rVV10 gives the (101) surface plane of tetragonal strontium nickel germanide (SrNi₂Ge₂) (I4/mmm, No. 139) (15.3 Å thin film) a work function φ of 4.4 eV. r2SCAN+SOC gives tetragonal AgCuZnGeTe₄ (I-4, No. 82) a mean density of states in a window of roughly ±0.4 eV centred on E_F of 0.130 states/eV per atom. BEEF-vdW gives bismuth on the selenium site (Bi_Se) in trigonal InGa₃Te₃Se (P3m1, No. 156) (sublattice concentration 1/4) (remark: doubtful: the moment doesn't fit the electron count, so bands are partly filled on this k-mesh) a net spin magnetisation per cell of 0.551 Bohr magnetons and a maximum local spin moment of 0.042 Bohr magnetons. r2SCAN meta-GGA predicts that Cd substituting for Ir (12-fold site) in Ir3Si (I4/mcm) (16.7% Cd) has a cell parameter a of 5.386 Å, a cell parameter along the c axis of 7.893 Å, a ⟨d⟩ from the doped site to its 12 NNs of 2.760 Å and an atomic volume change ΔΩ/Ω_0 of 4.379 %. r2SCAN+rVV10 gives a neutral selenium-on-tungsten antisite defect (Se_W) (site 3 of 3) in hexagonal ordered WSe₀.₅Te₁.₅ (P-6m2, No. 187) (48 atoms per supercell, pure elements as reference) a formation energy of 2.5 eV. HSE06 hybrid DFT gives lead on the gallium site (Pb_Ga) in orthorhombic GaAlB₂As₄ (Amm2, No. 38) (sublattice concentration 1/4) (remark: doubtful: it includes the strain energy of another functional's geometry) an energy of substitution of 3.0 eV. HSE06 hybrid DFT gives a neutral germanium vacancy (V_Ge) (site 2 of 6) in triclinic ordered Sn₀.₃₁₂₅Ge₀.₃₇₅Si₀.₃₁₂₅ (P1, No. 1) (32 atoms per supercell, pure elements as reference) (remark: doubtful: it includes the strain energy of another functional's geometry) a formation energy of 2.0 eV. HSE06 hybrid DFT predicts that orthorhombic Mo-Ru-Ag-Al compound Mo₅RuAgAl (Pmm2, No. 25) (remark: doubtful: the average over energy may be far from the value at the Fermi level itself, and can even change the other way) has a mean density of states in a window of roughly ±0.4 eV centred on E_F of 0.471 states/eV per atom. HSE03 gives a neutral germanium-on-rhodium antisite defect (Ge_Rh) (5-fold site) in tetragonal rhodium germanide (Rh₅Ge₇) (I4mm, No. 107) (supercell size: 36 atoms) a mean density of states in a window of roughly ±0.4 eV centred on E_F of 0.298 states/eV per atom. MACE-MPA-0 (machine-learned potential) predicts that orthorhombic MnAgIn₂Se₂S₂ (Fmm2, No. 42) has a G_H of 8.52 GPa, a VRH Young's modulus of 23.88 GPa, an ω_max(Γ) of the simulation cell of 283.9 cm^-1, an E_mix (ref. MnAgIn₂Se₄ and MnAgIn₂S₄, both I-42m) of 6.862 meV/atom, an isotropic Poisson ratio (VRH) of 0.402 and a polycrystalline longitudinal elastic wave velocity v_l of 3.305 km s⁻¹. MACE-MPA-0+D3(BJ) (machine-learned potential) gives thallium on the cadmium site (Tl_Cd) in tetragonal AgCuCdSiS₄ (I-4, No. 82) (sublattice concentration 1/4) an energy of substitution of 1.0 eV. HSEsol gives orthorhombic Cd₄HgS₄Te (Imm2, No. 44) (remark: doubtful) a direction-averaged hole mass m_h (harmonic mean) of 0.564 m_0. r2SCAN meta-GGA gives tetragonal Ti-Cu-Ni compound Ti₅CuNi₂ (I4/mmm, No. 139) (remark: doubtful: the average over energy may be far from the value at the Fermi level itself, and can even change the other way) a mean density of states in a window of roughly ±0.4 eV centred on E_F of 1.460 states/eV per atom. HSE06 hybrid DFT predicts that a thin (110)-oriented layer of Sr-Ca compound Sr₄Ca₃ (~10 Å thick ({110} of the parent cubic lattice), outermost Ca replaced by Y) has a work function φ of 2.7 eV. MS0 gives TaNbNi10 (P-1) (remark: doubtful: it includes the strain energy of another functional's geometry) a ΔE_f of -0.2 eV atom⁻¹. rev-vdW-DF2 gives a neutral selenium vacancy (V_Se) (next to 3 In and 1 Sn) in rhombohedral magnesium tin indium selenide (MgSnIn₄Se₈) (R3m, No. 160) (supercell size: 28 atoms) a mean density of states in a window of roughly ±0.4 eV centred on E_F of 0.119 states/eV per atom.